Compound, Symmetry, Theory, Result
ScAuAl2, "P4/mmm, No. 123", r2SCAN, interband contribution to ε2 at 3 eV 12; interband contribution to ε2 at 5 eV 10
Sr2MnFeO6, Fm-3m, r²SCAN+U, interband contribution to ε2 at 3 eV 6.6; interband contribution to ε2 at 5 eV 2.1
CaIn3Bi2, C2/c, r²SCAN+rVV10, interband contribution to ε2 at 3 eV 11; interband contribution to ε2 at 5 eV 3.9
Ta2Ni9Ge, "P4/mmm, No. 123", r2SCAN, interband contribution to ε2 at 0.5 eV 21; interband contribution to ε2 at 0.75 eV 38; interband contribution to ε2 at 1 eV 41; interband contribution to ε2 at 1.25 eV 49; interband contribution to ε2 at 1.5 eV 55; interband contribution to ε2 at 2 eV 31
K2PaWO6, Fm-3m, r2SCAN, interband contribution to ε2 at 3 eV 0.00; interband contribution to ε2 at 5 eV 7.4
Chevrel-phase SrMo6Se8, -, r2SCAN, interband contribution to ε2 at 3 eV 12; interband contribution to ε2 at 5 eV 12
Pd2In2Al, P-3m1, r2SCAN, interband contribution to ε2 at 3 eV 14; interband contribution to ε2 at 5 eV 7.5
Sc3ZnC2, "P63/mmc, No. 194", r2SCAN, interband contribution to ε2 at 3 eV 7.9; interband contribution to ε2 at 5 eV 5.3
Sr2Rh4AgSn3, "P-4m2, No. 115", r2SCAN, interband contribution to ε2 at 0.5 eV 65; interband contribution to ε2 at 0.75 eV 56; interband contribution to ε2 at 1 eV 35; interband contribution to ε2 at 1.25 eV 29; interband contribution to ε2 at 1.5 eV 19; interband contribution to ε2 at 2 eV 15
CeYCu2Si2, "P-3m1, No. 164", r2SCAN, interband contribution to ε2 at 0.5 eV 18; interband contribution to ε2 at 0.75 eV 20; interband contribution to ε2 at 1 eV 39; interband contribution to ε2 at 1.25 eV 33; interband contribution to ε2 at 1.5 eV 28; interband contribution to ε2 at 2 eV 15
Mg4Zn3, "R-3, No. 148", r2SCAN, interband contribution to ε2 at 3 eV 6.3; interband contribution to ε2 at 5 eV 1.1
Y4Ni4Bi3Sb5, P-4m2, r2SCAN, interband contribution to ε2 at 0.5 eV 101; interband contribution to ε2 at 0.75 eV 46; interband contribution to ε2 at 1 eV 29; interband contribution to ε2 at 1.25 eV 16; interband contribution to ε2 at 1.5 eV 11; interband contribution to ε2 at 2 eV 10
LaMgPt, "P-62m, No. 189", r2SCAN, interband contribution to ε2 at 3 eV 7.4; interband contribution to ε2 at 5 eV 7.0
Sr2Ni3RhSb4, P-4m2, r2SCAN, interband contribution to ε2 at 3 eV 7.4; interband contribution to ε2 at 5 eV 7.3
Tl4Se2S, "Cmcm, No. 63", r²SCAN+rVV10, interband contribution to ε2 at 3 eV 8.2; interband contribution to ε2 at 5 eV 8.7
Ca2ScGaO, "P4/mmm, No. 123", r2SCAN, interband contribution to ε2 at 0.5 eV 22; interband contribution to ε2 at 0.75 eV 20; interband contribution to ε2 at 1 eV 18; interband contribution to ε2 at 1.25 eV 19; interband contribution to ε2 at 1.5 eV 20; interband contribution to ε2 at 2 eV 20
NbNiRhGa, I-4m2, r2SCAN, interband contribution to ε2 at 3 eV 24; interband contribution to ε2 at 5 eV 11
ErNiSi3, "Cmmm, No. 65", r2SCAN, interband contribution to ε2 at 3 eV 17; interband contribution to ε2 at 5 eV 12
MgPtZn11, C2/m, r2SCAN, interband contribution to ε2 at 3 eV 12; interband contribution to ε2 at 5 eV 3.8
NbMnFe4, F-43m, r2SCAN, interband contribution to ε2 at 3 eV 17; interband contribution to ε2 at 5 eV 9.6
Ca6Ni2Cu, "Immm, No. 71", r2SCAN, interband contribution to ε2 at 0.5 eV 70; interband contribution to ε2 at 0.75 eV 57; interband contribution to ε2 at 1 eV 28; interband contribution to ε2 at 1.25 eV 20; interband contribution to ε2 at 1.5 eV 17; interband contribution to ε2 at 2 eV 9.8
Zr2Pd4ZnAl, "P-3m1, No. 164", r2SCAN, interband contribution to ε2 at 3 eV 14; interband contribution to ε2 at 5 eV 8.5
Lu2ReC2, "Pnma, No. 62", r2SCAN, interband contribution to ε2 at 0.5 eV 23; interband contribution to ε2 at 0.75 eV 17; interband contribution to ε2 at 1 eV 16; interband contribution to ε2 at 1.25 eV 14; interband contribution to ε2 at 1.5 eV 18; interband contribution to ε2 at 2 eV 15
CaNi2Zn10, "Fmmm, No. 69", r2SCAN, interband contribution to ε2 at 0.5 eV 139; interband contribution to ε2 at 0.75 eV 77; interband contribution to ε2 at 1 eV 42; interband contribution to ε2 at 1.25 eV 26; interband contribution to ε2 at 1.5 eV 20; interband contribution to ε2 at 2 eV 21
SrLaMg4Pt2, "Amm2, No. 38", r2SCAN, interband contribution to ε2 at 0.5 eV 84; interband contribution to ε2 at 0.75 eV 48; interband contribution to ε2 at 1 eV 34; interband contribution to ε2 at 1.25 eV 25; interband contribution to ε2 at 1.5 eV 19; interband contribution to ε2 at 2 eV 16
Ta4GaSi, P4/mcc, r2SCAN, interband contribution to ε2 at 3 eV 18; interband contribution to ε2 at 5 eV 9.9
Sr2AgAu, "P21/m, No. 11", r2SCAN, interband contribution to ε2 at 3 eV 5.7; interband contribution to ε2 at 5 eV 3.6
dicobalt arsenide, "P-62m, No. 189", r2SCAN, interband contribution to ε2 at 3 eV 15; interband contribution to ε2 at 5 eV 7.8
Ca4PdAu, "C2/c, No. 15", r2SCAN, interband contribution to ε2 at 0.5 eV 75; interband contribution to ε2 at 0.75 eV 54; interband contribution to ε2 at 1 eV 28; interband contribution to ε2 at 1.25 eV 21; interband contribution to ε2 at 1.5 eV 15; interband contribution to ε2 at 2 eV 7.6
HfRuP, "P-62m, No. 189", r2SCAN, interband contribution to ε2 at 3 eV 18; interband contribution to ε2 at 5 eV 10
NbTeSe4, "C2/c, No. 15", r²SCAN+rVV10, interband contribution to ε2 at 3 eV 11; interband contribution to ε2 at 5 eV 9.4
CoPd6Cu, Fm-3m, r2SCAN, interband contribution to ε2 at 3 eV 10; interband contribution to ε2 at 5 eV 5.4